When trigonal Ga₆In₆TeS₂Se₉ in P31m, trigonal ((0001) biaxial strain, ε∥ = +3.6%, ε⊥ = 0) is calculated with HSE06@PBE, the calculated minimum vertical band gap is 0.375 eV. We ran SevenNet-l3i5 (machine-learned potential) on In3Na5O4 in Pm and found that its V/N is 20.6 Å3/atom. We ran DFT-PBE on a 2D sheet of MoSnS₄ (ε_biax = +1% in plane) and found that its E_vac − EF is 6.00 eV. We ran DFT-PBE on β-Si₃N₄ (under uniaxial strain of -0.5% in the [0001] direction) and found that its elastic strain energy is 0.430 meV/atom and its applied uniaxial stress (σ > 0 for tension) is -2.460 GPa. When triclinic NiCoMn₈O₁₀ in P1, triclinic is calculated with DFT-r2SCAN, the calculated E_CBM − E_VBM over the mesh k-points only (may exceed the true Eg, taken as 0 if below 0.1 eV) is 0.00 eV. When rhombohedral HfMg₂GeO₆ in R3, rhombohedral (P = 4 GPa) is calculated with DFT-PBEsol, the V/N is 10.3 Å3/atom. We ran PBE+D3(BJ) on trigonal MoSnTeO₈ in P3m1, trigonal and found that its lattice parameter a is 5.795 Å, its length of lattice vector c is 6.197 Å, its density is 4.332 g/cm^3 and its mean nearest-neighbour (NN) spacing is 1.813 Å. We ran CHGNet 0.3.0 (machine-learned potential) on trigonal IrRu₄ in P3̄m1, trigonal (under uniaxial strain of -0.5% in the [0001] direction) and found that its elastic strain energy is 0.240 meV/atom and its applied uniaxial stress (σ > 0 for tension) is -1.004 GPa.